compound & space group & system & functional & remark & result \\
\hline
antiparallel bilayer of H-WTe2 sliding from AbA BaB to AbA CbC stacking & - & stacking notation starts at the bottom, capitals mark anions & r2SCAN+rVV10 & - & lattice constant (fixed at the lone layer's) 3.541 Å \\
tetragonal germanium(IV) oxide & - & defect pair of a fluorine-on-oxygen substitution and a nitrogen-on-oxygen substitution, charge +1, spin 1/2, about C2v symmetry, nucleus: Ge with 4 O at 1.81 to 1.89 Å, 1 N at 1.89 Å and 1 F at 2.07 Å, 1.89 Å from the atom with the most spin, mean of 2 alike & HSE06 & the isotropic part lacks core polarization & principal ⁷³Ge hyperfine value (smallest in size) 22.2 MHz; principal ⁷³Ge hyperfine value (middle in size) 22.4 MHz; principal ⁷³Ge hyperfine value (largest in size) 23.7 MHz \\
4H-SiC & P63mc & As on Si's site next to interstitial N, in its lowest form at each charge & HSE06 & not checked against measurements & change in formation energy at a hydrostatic volume change of -1.5% (charge +1, Fermi level at the valence band top) 290 meV; change in formation energy at a hydrostatic volume change of +1.5% (charge +1, Fermi level at the valence band top) -279 meV; change in formation energy at -2% biaxial strain in the (001) plane (charge +1, Fermi level at the valence band top) 827 meV; change in formation energy at +2% biaxial strain in the (001) plane (charge +1, Fermi level at the valence band top) -647 meV; change in formation energy at -1% strain under uniaxial stress along [100] in the most favourable orientation (charge +1, Fermi level at the valence band top) 101 meV; change in formation energy at +1% strain under uniaxial stress along [100] in the most favourable orientation (charge +1, Fermi level at the valence band top) -171 meV \\
β-Si3N4(10-10) (4.5 NH2/nm², 4.5 NH/nm²) & - & surface N atom (bonded to 3 H and Si; donating 2 H bonds to N, donating an H bond to O; level with the adsorbate-free surface's top heavy atom) beside reacted acetylacetone (enol) (split into C5H7O2 (with no bond to the surface) and H (on N)), adsorbed at an areal density of 0.76/nm² & r2SCAN ΔSCF on r2SCAN+rVV10 geometries & its lab check passed, but had no case like this; other products may be lower & core-level N 1s binding energy (from the vacuum level of the adsorbate-free surface, calibrated to one measured line) 404.24 eV; core-level N 1s binding-energy shift (relative to the substrate's own line) 2.89 eV; initial-state part of the N 1s shift (relative to the substrate's own line) 1.93 eV; final-state (screening) part of the N 1s shift (relative to the substrate's own line) 0.96 eV \\
tetragonal (P42/nmc) ZrO2 with Sc on 12.5% of the cation sites and compensating vacancies on 3.12% of the O sites & - & clamped to the polar phase's (001) plane at +2% biaxial strain, in its own lowest orientation, one quasi-random Zr28Sc4O62 cell & r2SCAN+rVV10 & the tetragonal cell is distorted, and is tetragonal only on average & mean Bader charge of Sc 2.10 e; mean Bader charge of Zr 2.67 e; mean Bader charge of O -1.34 e \\
reaction Ir(C2H4)2(Cp)* → Ir(cyclo[CCHCHCHCH])(C2H4)2* + H* on Ir(111) precovered with 1.9 (Cp) per nm² & - & A = 1.61 nm² & harmonic transition-state theory on rev-vdW-DF2 & this method missed its lab check on clean surfaces' barriers; the layer has a lower arrangement that the search missed; the barrier may be too high, as the path starts above the reactants' lowest state; may be too fast, as any rise to the separated fragments isn't counted & log10 of the forward rate constant in s⁻¹ (200 °C) 9.2; log10 of the forward rate constant in s⁻¹ (300 °C) 9.7; log10 of the forward rate constant in s⁻¹ (400 °C) 10.1 \\
tetragonal tin(II) oxide & - & defect pair of a potassium-on-tin substitution and the oxygen vacancy, charge +1, atom: K with 3 O at 2.60 to 2.62 Å, part of the defect & HSE06 ΔSCF on r2SCAN geometries & such values missed their lab check, which had only other elements & core-level K 2p binding-energy shift (relative to K on Sn's site at charge -1) 0.79 eV \\
amorphous InGaZnO4 surface at a coverage of 6.9 OH per nm² & - & F atom (in a molecule with no bond to the surface; bonded to Cl) of intact adsorbed ClF3, adsorbed at an areal density of 0.86/nm² & HSE06 ΔSCF on r2SCAN+rVV10 geometries & its lab check passed, but had no case like this; one small patch, and a learned potential made the glass; the surface is metastable, as it has a lower form; at best metastable, as a reacted form is lower; less sure, as electrons probably drifted into a level that the hole pulls down & core-level F 1s binding energy (from the vacuum level of the adsorbate-free surface, calibrated to one measured line) 689.84 eV \\
Si(111), with one H on each top Si atom & - & etch step (*Si)2Si(OH)2 + OH(g) → (*Si)Si(OH)3 + *Si• (OH• breaking the Si-Si back bond; once the site has reacted with 1 H2O), 1.15 nm² cell & RPBE//r2SCAN+rVV10 & not checked against measurements; the path was followed in a higher electronic state & reaction energy (from the separated reactants to the product) -2.49 eV \\
(101)-oriented alpha-cristobalite SiO2 with 4.9 Q3 Si-OH surface sites per nm² & - & band of the O-H stretch of OH bonded to Si (mixed with the O-H stretch of weakly hydrogen-bonded OH bonded to Si; the lower in wavenumber of 2 such; one mode per cell) at the reacting site before the step La-O-H* + HfCl4 → La-O-HfCl3* + HCl (earlier: LaCp3 binds at O-H and loses Cp as CpH, then H2O replaces the grafted group's Cp with OH, releasing CpH (twice)), simulation cell of 1.6 nm² & PBEsol & not checked against measurements; other bonds also changed, which the equation doesn't show & infrared intensity (per cell, field normal to the surface) 11 km/mol \\
tetragonal (P42/nmc) ZrO2 with Se on 6.25% of the anion sites & - & Zr32O60Se4 cell at its equilibrium lattice parameters & HSE06 on r2SCAN+rVV10 geometries & the same calculation in r2SCAN+rVV10 missed its lab check; the tetragonal cell is distorted, and is tetragonal only on average & energy relative to the polar Pca21 phase 39.3 meV per formula unit \\
monoclinic HfO2 & P21/c & Lu on Hf's site next to Ti on Hf's site, charge 0, spin 1/2, about C1 symmetry, nucleus: O with 1 Ti at 1.82 Å, 1 Hf at 2.19 Å and 1 Lu at 2.24 Å, 2.58 Å from the atom with the most spin & HSE06 & - & isotropic ¹⁷O hyperfine coupling a -15.1 MHz; axial ¹⁷O hyperfine coupling b (A∥ = a + 2b) -14.7 MHz; net spin on the atom (in its Voronoi cell) 0.089 electrons; net s spin on the atom (in its PAW sphere) 0.002 electrons; net p spin on the atom (in its PAW sphere) 0.079 electrons \\
SiH4* dissociating into SiH3* and H* on Ru/Si-terminated RuSi (CsCl type) (110) precovered with 6.2 CO per square nanometre & - & A = 0.97 nm² & harmonic transition-state theory on r2SCAN+rVV10//rev-vdW-DF2 & the same calculation in rev-vdW-DF2 missed its lab check on clean surfaces' barriers; it may split as it lands & log10 of the forward rate constant in s⁻¹ (200 °C) 5.9; log10 of the forward rate constant in s⁻¹ (300 °C) 7.2; log10 of the forward rate constant in s⁻¹ (400 °C) 8.1 \\
W(110) (clean surface) & - & C atom (in C5H5; bonded to H and 2 C, and to W of the surface; C-C 1.47 to 1.49 Å, C-surface W 2.13 Å; one of 2 alike) of the adsorbed product of the step CoCp2 → Co(C5H5)* + C5H5*, adsorbed at an areal density of 0.88/nm² & PBEsol ΔSCF on r2SCAN+rVV10 geometries & not checked against measurements; the product may have lower forms & core-level C 1s binding-energy shift (relative to C bonded to 4 H in gaseous CH4, after adding the adsorbate-free surface's work function) -2.10 eV \\
amorphous In-Zn oxide (In:Zn = 1:2) & - & H atom (neighbours Zn at 1.60 Å (which has 3 O), Zn at 1.73 Å (3 O), Zn at 2.19 Å (3 O); nearest O at 2.42 and 2.63 Å) at an O vacancy holding one H (charge -1; as H on metal; the missing O was bonded to 4 Zn; nearest metals Zn at 1.7 Å, Zn at 1.7 Å, Zn at 1.9 Å, Zn at 2.3 Å and Zn at 3.2 Å) & HSE06 on r2SCAN geometries & such values missed their lab check, which had only other elements; a learned potential made the glass; it may ionize in a larger cell; metals trap two of the electrons, and in HSE06 such forms are almost never as stable as charge +1 & quadrupole coupling C_Q of ²H 0.057 MHz; field-gradient asymmetry η 0.79 \\
Si3H8* → SiH3SiH2* + SiH3* on acac-precovered (2.6 nm⁻²) Co/Si-terminated CoSi(100) & - & 1.56 nm² cell, acac: acetylacetonate & rev-vdW-DF2 & - & Si-Si distance in the transition state (breaking bond) 3.75 Å; magnitude of the transition state's imaginary frequency (rigid slab) 48 cm-1; net Bader charge on the adsorbate in the transition state -0.01 e; zero-point correction to the forward barrier 0.02 eV \\
Nb3 cluster on Co(0001) & - & most stable of the structures adsorbed flat & RPBE & - & shortest Nb-Nb distance within the cluster 2.79 Å; shortest distance to a surface Co atom 2.38 Å; net Bader charge on the cluster 1.44 e; net Hirshfeld spin moment on the cluster 0.6 μB; adhesion energy against the free cluster frozen in this shape (positive if bound) 9.91 eV \\
zinc-blende Si0.5Ge0.5 & - & defect pair of a boron-on-germanium substitution and interstitial fluorine, an ordered alloy, charge -1, spin 1/2, about Cs symmetry, nucleus: Ge with 4 Si at 2.40 to 2.41 Å, 3.25 Å from the atom with the most spin & HSE06 & this charge is never the stable one; probably depends on the cell's size & net spin on the atom (in its Voronoi cell) 0.022 electrons; net s spin on the atom (in its PAW sphere) 0.006 electrons; net p spin on the atom (in its PAW sphere) -0.004 electrons; net d spin on the atom (in its PAW sphere) 0.005 electrons \\
Ru at the fcc Rh Σ9 (114)[1-10] symmetric tilt GB & - & Γ = 1/1.23 atoms/nm² & PBEsol & the same calculation in r2SCAN missed its lab check & segregation energy from a substitutional site in bulk Rh (negative if bound) (most stable site) -0.06 eV \\
CH2* on Al/Sc-terminated Al3Sc(111) precovered with 8.6 CH3/nm² & - & A = 1.16 nm² & r2SCAN+rVV10//rev-vdW-DF2 & the same calculation in rev-vdW-DF2 missed its lab check on clean surfaces & formation energy (against CH4(g) and H2(g)) 1.27 eV; change in adsorption energy from the clean surface (positive if weaker) 0.87 eV \\
reaction Pt(CH3)2(CO)2* + H* → Pt(CH3)(CO)2* + CH4* on Si-terminated PtSi(011) (axes b < a < c) precovered with 2.5 H per nm² & - & A = 1.58 nm² & optB88-vdW//rev-vdW-DF2 & the same calculation in rev-vdW-DF2 missed its lab check on clean surfaces' barriers & energy of the transition state less that on the clean surface, both relative to the gas 0.03 eV \\
free-standing La2O3 (01-11) thin film of 6 cation layers (hexagonal, P-3m1) & - & F-substituted ending, 3 times 2 F in place of one O, per face per 55 Å² cell, 2×1, hkl relative to a 3.9 Å × 3.9 Å × 6.1 Å cell & r2SCAN+rVV10 & the same calculation in HSE06 missed its lab check; the k-mesh can miss a band edge & ionisation energy (from the bulk band edge, mean of both faces) 6.54 eV \\
Re_Mo in a-MoN & - & averaged over sites & PBEsol on r2SCAN geometries & not checked against measurements; a learned potential made the glass; only 1 site gave a value; sites were chosen for an easy hop of the host's atom & binding energy to a neighbouring Mo vacancy (positive if they attract) 0.23 eV; activation energy of the vacancy hop relative to Mo's own (barrier difference less binding) -0.15 eV \\
vanadium(III) nitride (VN) & P-6m2, #187 & osmium-on-nitrogen substitution & r2SCAN & not checked against measurements & solution energy (against bulk Os and N2) 11.15 eV \\
wurtzite GaN & P63mc & In on Ga's site next to Zn on Ga's site, net spin 1 μB at charge 0 and 0 μB at charge -1 & HSE06 & such values missed their lab check & effective phonon energy (charge 0, along the 0/-1 configuration coordinate) 28 meV; relaxation energy (charge -1, from the geometry of charge 0) 0.45 eV; Huang Rhys factor (charge -1, from the geometry of charge 0) 9.5; effective phonon energy (charge -1, along the 0/-1 configuration coordinate) 39 meV; emission width at 0 K (electron capture at charge 0) 0.40 eV \\
h-boron nitride & - & defect pair of a silicon-on-boron substitution and the boron vacancy, at the measured lattice, charge -1, spin 1/2, about C1 symmetry, nucleus: N with 3 B at 1.43 to 1.47 Å, 2.43 Å from the atom with the most spin & DD-PBE0 on HSE06 geometries & - & isotropic ¹⁴N hyperfine coupling a 10.8 MHz; axial ¹⁴N hyperfine coupling b (A∥ = a + 2b) 1.78 MHz; quadrupole coupling eQVzz/h of ¹⁴N 0.13 MHz; net spin on the atom (in its Voronoi cell) 0.028 electrons \\
interstitial H near the interface of HfO2/SiO2 on Si(110) & - & 1.2 Å into the Si from interface 1, the upper (110) face of Si against SiO2, bonded to 1 O at charge +1, bonded to 1 Si at charge -1 & HSE06 & one site in one model; its depth differs with its charge & net spin moment (charge state +1) 0.00 μB; length of the H atom's shortest bond, to O (charge state +1) 0.966 Å; intrinsic atomic orbital (IAO) charge of the H atom (charge state +1) 0.43 e \\
wurtzite aluminium nitride & - & defect pair of a lithium-on-aluminum substitution and a titanium-on-aluminum substitution, charge -2, spin 1/2, about Cs symmetry, nucleus: Ti with 4 N at 1.86 to 2.16 Å, part of the defect and with the most spin & PBEsol on HSE06 geometries & transition-metal guests' couplings missed their lab check; the orbital term is left out, and may be large & axial ⁴⁷Ti hyperfine coupling b (A∥ = a + 2b) 13.5 MHz \\
amorphous In-Ga-Zn oxide (In:Ga:Zn = 3:2:1) & - & O atom (bonded to 3 In and 1 Zn; 3.14 Å from the defect) at interstitial H (charge -1; as a hydroxyl; nearest metals Ga at 2.4 Å, Ga at 2.5 Å, In at 2.6 Å, In at 2.9 Å and Ga at 3.3 Å) & r2SCAN & such values missed their lab check; a learned potential made the glass; metals trap two of the electrons, and in HSE06 such forms are almost never as stable as charge +1 & quadrupole coupling C_Q of ¹⁷O -2.19 MHz; field-gradient asymmetry η 0.56 \\
alpha-aluminum(III) oxide & - & defect pair of a germanium-on-aluminum substitution and the oxygen vacancy, N↑ − N↓ equivalent to 0 μB at q = +3 and 1 μB at q = +2, higher-lying local minimum at q = +2 & HSE06 & one charge is never the lowest (negative U); the pair isn't bound at some charges & mass-weighted displacement ΔQ between the charge states (+3/+2) 2.08 amu^½ Å; largest displacement of an atom between the charge states (+3/+2) 0.17 Å \\
freestanding Hf0.5Zr0.5O2 membrane with (101) faces and 6 cation layers, derived from the tetragonal P42/nmc polymorph & - & hkl w.r.t. the 3.6 × 3.6 × 5.2 Å cell, planes alternately Hf and Zr, clean surfaces, 2 Lu_Hf and 1 V_O in a 45 Å² lateral cell, dopants at the film centre & r2SCAN on r2SCAN+rVV10 geometries & not checked against measurements; the doped film is only metastable; includes a rearrangement of a face & solution energy (taking up bixbyite Lu2O3 and giving off monoclinic HfO2) -0.102 eV per Lu; magnitude of the change on doping in the vacuum-level step 0.41 eV \\
single Zn adatom on clean NiAl(110) & - & - & transition-state theory on RPBE with r2SCAN+rVV10's prefactor & the same calculation in r2SCAN+rVV10 missed its lab check on barriers & rate per path of hopping in the second easiest direction (25 °C) 960000 s⁻¹; rate per path of hopping in the second easiest direction (100 °C) 1.9e+07 s⁻¹; rate per path of hopping in the second easiest direction (250 °C) 5.8e+08 s⁻¹; rate per path of hopping in the second easiest direction (400 °C) 3.8e+09 s⁻¹ \\